* monoclinic W3MoGe2Si6 in C2/m, no. 12, aluminum substituting for germanium, doped with 16.7% aluminum: revTPSS density of states within about 0.4 eV of the Fermi level 0.184 states/eV per atom
* CaIrAl4Si2 in P4/mmm: HSE12s+SOC density of states within about 0.4 eV of the Fermi level 0.172 states/eV per atom
* monoclinic Hf2TiNbSi8 in Pm, no. 6: HSE06 density of states within about 0.4 eV of the Fermi level 0.278 states/eV per atom
* Ba4AgIn in P4/mmm: PBEsol density of states within about 0.4 eV of the Fermi level 1.030 states/eV per atom